Computed values

dinickel silicide (Pnma), (111)-oriented surface, outer planes as cut: Ni/Ni/Si/Si at depths of 0.0/0.2/0.7/0.9 Å, axes: 5.0 × 3.7 × 7.0 Å / optB88-vdW//rev-vdW-DF2 (remark: not checked against measurements) / surface energy (at mid-range chemical potentials) 2.0 J/m2
freestanding (100)-oriented rutile SnO$_2$ (P42/mnm) film 6 cation layers thick, double-sided adsorption, 2 HCl per side per (2×1) cell of 30 Å² / r2SCAN+rVV10 (remark: not checked against measurements) / surface energy (mean of both faces, relative to the crystal and free HCl at 0 K) -0.4 J/m2 / energy relative to the bulk rutile (P42/mnm) phase and free HCl at 0 K -110.9 meV per cation / energy change from the bare film (per HCl taken up, negative if favorable) -1.928 eV